Calculated properties

We ran RPBE on BaFe2S4 (I4/m) and found that its calculated energy gap is 0.00 eV.
When In4AsSb3 (Amm2) is calculated with PBEsol+D3, the calculated energy gap is 0.00 eV.
We ran HSE06 hybrid DFT on rutile GeO2 (P42/mnm) and found that its calculated energy gap is 3.43 eV. In the lab, it shows a band gap of 4.68 eV (rutile).
When rhombohedral Si$_2$CGe (R3m) is calculated with PBE+D3, the calculated energy gap is 0.00 eV.
When a (0001) thin film of metallic silver (Ag) (about 10 Å thick, with Au for the outermost Ag) is calculated with RPBE+D3+SOC, the calculated energy gap is 0.00 eV.
We ran GGA-PBE on Mg2YLu3 (C2) and found that its calculated energy gap is 0.00 eV.
When Mg3CdH5F3 (Amm2) is calculated with HSE06@PBE, the calculated energy gap is 3.91 eV.
We ran mBJ on Ag2Ga2S3Se (P1) and found that its calculated energy gap is 1.90 eV.
When a freestanding sheet of monoclinic thorium tritelluride (ThTe$_3$) (P2$_1$/m) (2 layers) is calculated with r2SCAN+rVV10, the calculated energy gap is 0.84 eV.
When tetragonal hafnium(IV) oxide (101) (11.9 Å film) is calculated with HSE06@PBE, the calculated energy gap is 5.99 eV. In the lab, bulk HfO2 (monoclinic, P21/c) shows a band gap of 5.7 eV.
We ran revTPSS on a freestanding sheet of monoclinic MoWTe$_4$ (Cm) (2 layers) and found that its calculated energy gap is 0.95 eV.
When a (110) thin film of aluminium antimonide (AlSb) (about 9 Å thick, with N for the outermost Sb) is calculated with GGA-PBE, the calculated energy gap is 0.00 eV.